crystal, case, theory, Wiberg bond index (WBI) for Bi–O(ligand), bismuth–hydroxo Wiberg bond order (WBO), smallest Bi–O(water) Wiberg bond index (WBI), Bi–H₂O Wiberg bond order (highest value)
[Bi(H3SiO4)(OH)(H2O)5]+ in water, "distorted pentagonal bipyramidal, singlet, ligand bound by 1 O, protonated at O ×3; ligand, in any protonation state: silicate", ωB97M-V/SMD//B3LYP-D4 with no outer waters, 0.51, 0.67, 0.10, 0.24